DFT results

Task: estimate the DFT-r2SCAN result for Ca2InAl (P4/mmm).
Answer: free-carrier plasma energy without interband screening 6.14 eV, position of the lowest plasmon resonance 11.61 eV, −Re(ε)/Im(ε) at a wavelength of 633 nm 0.54, solar absorptivity of the opaque material 35 %, visible transmittance T_vis at a film thickness of 10 nm 31 % and hyperbolic window width 0.00 eV

Q: What does DFT-r2SCAN give for NiRhCuIn (F-43m, #216)?
A: The free-carrier plasma energy without interband screening is 4.88 eV, the position of the lowest plasmon resonance is 13.26 eV, the −Re(ε)/Im(ε) at a wavelength of 633 nm is 0.20, the solar absorptivity of the opaque material is 41 %, the visible transmittance T_vis at a film thickness of 10 nm is 27 % and the absorptive part ε_2 of the interband dielectric function averaged from 800 to 2500 nm is 31.

Task: estimate the DFT-r2SCAN result for ScNi2Sn (P63/mmc, #194).
Answer: free-carrier plasma energy without interband screening 4.34 eV, minimum Drude plasma frequency over polarization directions 2.99 eV, position of the lowest plasmon resonance 14.34 eV, solar absorptivity of the opaque material 45 %, visible transmittance T_vis at a film thickness of 10 nm 34 % and hyperbolic window width 0.00 eV

Q: What does DFT-r2SCAN give for Ca2Rh3IrAs4 (P-4m2, #115)?
A: The free-carrier plasma energy without interband screening is 3.72 eV, the minimum Drude plasma frequency over polarization directions is 1.59 eV, the position of the lowest plasmon resonance is 18.63 eV, the −Re(ε)/Im(ε) at a wavelength of 633 nm is 0.43, the solar absorptivity of the opaque material is 44 % and the visible transmittance T_vis at a film thickness of 10 nm is 37 %.

Task: estimate the DFT-r2SCAN result for LaY3Ga4 (P4/mmm, #123).
Answer: free-carrier plasma energy without interband screening 4.08 eV, minimum Drude plasma frequency over polarization directions 3.91 eV, position of the lowest plasmon resonance 13.31 eV, −Re(ε)/Im(ε) at a wavelength of 633 nm 0.12, solar absorptivity of the opaque material 39 % and visible transmittance T_vis at a film thickness of 10 nm 16 %

Q: What does DFT-r2SCAN give for La2Al3Ge (P-6m2, #187)?
A: The free-carrier plasma energy without interband screening is 3.65 eV, the minimum Drude plasma frequency over polarization directions is 3.15 eV, the position of the lowest plasmon resonance is 12.86 eV, the solar absorptivity of the opaque material is 48 %, the visible transmittance T_vis at a film thickness of 10 nm is 23 % and the hyperbolic window width is 0.00 eV.

Task: estimate the DFT-r2SCAN result for MgRuZn6 (C2/m, #12).
Answer: free-carrier plasma energy without interband screening 4.00 eV, minimum Drude plasma frequency over polarization directions 3.32 eV, position of the lowest plasmon resonance 13.65 eV, solar absorptivity of the opaque material 42 %, visible transmittance T_vis at a film thickness of 10 nm 15 % and hyperbolic window width 0.00 eV

Task: estimate the DFT-r2SCAN result for WPd8 (I4/mmm, #139).
Answer: free-carrier plasma energy without interband screening 4.45 eV, minimum Drude plasma frequency over polarization directions 4.35 eV, position of the lowest plasmon resonance 8.52 eV, −Re(ε)/Im(ε) at a wavelength of 633 nm 0.27, solar absorptivity of the opaque material 31 % and visible transmittance T_vis at a film thickness of 10 nm 11 %